scandium (0001) surface with adsorbed O atoms / BEEF-vdW (Quantum ESPRESSO, free layers: 2, layers: 4) / O adsorption energy at 1/4 ML coverage: -6.32 eV / ΔE_ads(O, 1/4 → 1/2 ML): -6.31 eV / work-function change Δφ at 1/4 monolayer: 0.14 eV / perpendicular stretch frequency ν_⊥ of O adatoms at 1/4 ML: 286 1/cm
coincidence site lattice boundary in molybdenum (Σ27, (552) boundary plane) / LDA (CP2K, unrelaxed, minimal basis) / RA: 0.4742 fΩ m²
Al hopping along Se(for O)-Si⁴⁺-O at a Si(001)/SiO2 interface, model B (around 27: Si-O-Si 153° and 144°) / PET-MAD (a learned potential) / energy change ΔE of the diffusion jump: 1.41 eV / E_m: 2.64 eV
Si hopping along Si³⁺-O-Ge(for Si⁴⁺) at a Si(110)/SiO2 interface, model A (across 1: Si-O-Si 125°) at -0.1% strain / r2SCAN (VASP, relaxed) / formation energy referenced to the atom in crystalline Si: 3.37 eV / energy change ΔE of the diffusion jump: -1.28 eV
S in a void of the film (site 3, with 4 Ti, 2 Ge and 1 Si as neighbours) at a contact of amorphous Ti0.62(Si,Ge)0.38 on Si0.5Ge0.5, sample 3 / r2SCAN / dopant-induced volume change: 16.3 Å³ / energy remaining after the dopant is removed: 0.19 eV / magnitude of the residual volume change ΔV_res after dopant removal: 2.6 Å³
O/Pd(111) system at an applied strain of -0.5% / PET-MAD (a learned potential) / O adsorption energy at 1/4 ML coverage: -2.22 eV / ΔE_ads(O, 1/4 → 1/2 ML): -1.53 eV / O adsorption energy (θ = 1/2 → 1 ML): -0.102 eV / perpendicular stretch frequency ν_⊥ of O adatoms at 1/4 ML: 471 1/cm
B for Si in plane 1 (site 3, with 2 Ti and 3 Si as neighbours) at a contact of amorphous Ti0.50Si0.50 on Si, sample 15 / a tunnelling model on r2SCAN (our DFT code, on VASP's structure) / log₁₀(ρ_c in Ω·cm²): -8.93
O_ads on Ru(0001) covered with one monolayer of Pt and then dosed with 10 L of O2 at 450 K / kinetic Monte Carlo on PET-MAD (a learned potential) / coverage of adsorbed oxygen: 0.37 ML